Calculated properties

compound; case; method; remark; most stable charge state over the full EF range of the a-InGa3Zn2O8 bandgap [e]
Hf_Ga + H near the interface of amorphous Al2O3 on amorphous InGa3Zn2O8; depth in a-InGa3Zn2O8 = 2.2 Å, relative to interface 1; HSE06; "one site in one model; shallow levels aren't counted"; 2
near-interfacial V_O defect with one Cl atom added, a-HfO2 on a-InGa3Zn2O8; depth in a-InGa3Zn2O8 = 0.7 Å, relative to interface 1; HISS; "one site in one model; shallow levels aren't counted"; 1